Simulation summary

r2SCAN+rVV10 gives orthorhombic GaSr₂SbSe₅ [Cmc2₁, no. 36] a conduction-band effective mass along a of 0.14 m₀, an effective electron mass in the c direction of 0.32 m₀ and an electron effective mass m_e* along the b direction of 0.57 m₀.
r2SCAN+rVV10 predicts that C5H7BrO2Pd [P-1] has a C24 of -0.8 GPa, a C25 of -1.8 GPa, a C26 of 4.9 GPa, a C34 of 0.1 GPa, a C35 of 2.5 GPa and a C36 of -1.7 GPa.
r2SCAN+rVV10 gives orthorhombic Ac₃N₂Cl₃ [Cmcm, no. 63] a mean Ac Bader volume of 24.4 Å^3, a mean N Bader volume of 17.2 Å^3 and a mean Cl Bader volume of 29.3 Å^3.
DFT-r2SCAN predicts that Ag2PtIn [P4/mmm] has an unscreened intraband plasma energy of 7.21 eV, a minimum unscreened plasma energy over polarizations of 6.38 eV, a plasmonic FOM (−Re ε/Im ε) at 633 nm of 0.71, a solar absorptance of an opaque sample of 28 %, a luminous transmittance of a 10 nm thick film of 37 % and a hyperbolic spectral bandwidth Δ(ħω) of 0.00 eV.
DFT-r2SCAN predicts that orthorhombic BiSnAu₆ [Pmm2, no. 25] has a calculated band gap of 0.00 eV.
DFT-r2SCAN gives orthorhombic ZnHf₂B₂ [Cmmm, no. 65] a shortest B–B bond length of 1.78 angstrom, a shortest Hf–B bond length of 2.46 angstrom and a shortest Zn–B bond length of 2.60 angstrom.
DFT-r2SCAN predicts that orthorhombic Ga₅MnSc₆ [Immm, no. 71] has a site-projected magnetic moment of Mn of 3.79 Bohr magnetons.
r2SCAN+U+rVV10 predicts that monoclinic VAlCl₆ [C2/c, no. 15] has a density-of-states mass m_d* for holes of 6.6 m₀, a 300 K effective density of valence-band states N_V of 4.2e+20 cm⁻³ and a spacing between the uppermost valence band and the next one of like spin of 0.00 eV.
r2SCAN+rVV10 shifted to the HSE06 gap gives monoclinic C₇H₇ClCuN [P2₁/c, no. 14] a RI (long-wavelength limit) of 1.87, a high-frequency relative permittivity of 3.50, a refractive index at a wavelength of 589 nm of 1.95, a double refraction at long wavelengths of 0.206, a birefringence value (Δn) at λ = 589 nm of 0.263 and a V-number of 13.
r2SCAN+rVV10 shifted to the HSE06 gap predicts that C16H12CoO6 [P21/c] has a RI (long-wavelength limit) of 1.78, a high-frequency relative permittivity of 3.18, a refractive index at a wavelength of 589 nm of 1.83, a double refraction at long wavelengths of 0.312, a birefringence value (Δn) at λ = 589 nm of 0.365 and a V-number of 21.
DFT-HSE06 predicts that orthorhombic PdRb₃O₂ [Pnnm, no. 58] has a calculated smallest valence-to-conduction band separation at the same k-point of 1.89 eV.
DFT-r2SCAN gives trigonal TiPbSbO₆ [P-31c, no. 163] an enthalpy of formation of -1.97 eV/atom.
DFT-r2SCAN predicts that orthorhombic IrRhNi₂ [Pmm2, no. 25] has a ρλ along the worst axis of 9.51 ×10⁻¹⁶ Ω m².
r2SCAN+U+rVV10 gives triclinic NiN₄H₁₀S₂O₈ [P-1, no. 2] an enthalpy of formation of -0.90 eV/atom.
DFT-r2SCAN predicts that monoclinic Pb₂AgK₃O₆ [C2/m, no. 12] has an E_hull of 5 meV per atom, an E_coh of 3.54 eV/atom, a mass density of 6.52 g/cm^3 and an energy of formation including the spin-orbit interaction of -1.160 eV/atom.
r2SCAN+rVV10 gives tetragonal RhLa₃Se₂ [I4/mmm, no. 139] an imaginary dielectric function ε_2 (interband only) at 3 eV of 8.0 and an imaginary dielectric function ε_2 (interband only) at 5 eV of 9.2.